* bare (0001) β-Si$_3$N$_4$, C atom (in C5MoO5; bonded to O and Mo, and to N of the surface; C-O 1.35 Å, C-Mo 2.46 Å, C-surface N 1.33 Å) of reacted Mo(CO)6 (split into C5MoO5 (on N and Si) and CO (on N and Si)), adsorbed at an areal density of 0.67/nm²: PBEsol ΔSCF on r2SCAN+rVV10 geometries (remark: its lab check passed, but had no case like this; the surface is metastable, as it has a lower form; other products may be lower; less sure, as electrons probably drifted into a level that the hole pulls down) core-level C 1s binding energy (from the vacuum level of the adsorbate-free surface, calibrated to one measured line) 292.46 eV
* amorphous InGaZnO4 with 6.9 OH per nm², C atom (bonded to H and 2 C; C-C 1.38 to 1.45 Å) of intact adsorbed Pt(MeCp)Me3, coverage 0.86 per nm²: PBEsol ΔSCF on r2SCAN+rVV10 geometries (remark: its lab check passed, but had no case like this; one small patch, and a learned potential made the glass; the surface is metastable, as it has a lower form; partly dissociated, with a bond stretched by over 18%; a bond of the surface opens) core-level C 1s binding energy (from the vacuum level of the adsorbate-free surface, calibrated to one measured line) 288.70 eV
* hydroxylated monoclinic ZrO2(-111), with 4.5 bridging OH per nm², C atom (bonded to 3 H and N; one of 8 alike) of intact adsorbed Hf(NMe2)4, coverage 0.75 per nm²: HSE06 ΔSCF on r2SCAN+rVV10 geometries (remark: its lab check passed, but had no case like this; a bond of the surface opens) core-level C 1s binding energy (from the vacuum level of the adsorbate-free surface, calibrated to one measured line) 289.87 eV
* hydroxylated m-HfO$_2$(001) at a bridging OH coverage of 7.6 nm⁻², C atom (in C5HF6O2; bonded to O and 2 C; one of 2 alike) of reacted hexafluoroacetylacetone (enol) (split into C5HF6O2 (on Hf) and H (on O)), adsorbed at an areal density of 0.95/nm²: PBEsol ΔSCF on r2SCAN+rVV10 geometries (remark: its lab check passed, but had no case like this; other products may be lower; less sure, as electrons probably drifted into a level that the hole pulls down) core-level C 1s binding energy (from the vacuum level of the adsorbate-free surface, calibrated to one measured line) 292.42 eV